Simulation summary

According to DFT (LDA), Mo2ReS4Se2 (Cm, monoclinic) (at 1 gigapascals) has a density of states within about 0.2 eV of the Fermi level of 0.563 states/eV per atom.

At the DFT-r2SCAN level, R-Nb2O5 (C2/m, monoclinic) (-0.75% isotropic strain within the (100) plane) shows a mean electron mass of 0.63 electron masses. In the lab, Nb2O5 (α) shows an electron mass of 4 m_e (oxygen-deficient, n-type, Seebeck effect).

According to DFT-HSE06, RbPrSe2 (R-3m, rhombohedral) (remark: doubtful: the run may have ended in a false, metastable or unconverged electronic or spin state) has a theoretical band gap of 0.00 eV.

According to PET-OMat-S (machine-learned potential), WPt4Ag3 (I4/mmm, tetragonal) has an elastic constant C44 of 68.34 GPa, a Poisson's ratio (Hill average) of 0.344, a longitudinal speed of sound in a polycrystal of 3.900 km/s, a transverse speed of sound in a polycrystal of 1.900 km/s and an elastic Debye temperature of 250.5 K.